First-principles data

rock salt lead(II) selenide, W-for-Pb substitution / r2SCAN+rVV10 (remark: the spin is unsure) / W local moment for q = +1 (PAW sphere): 2.46 Bohr magnetons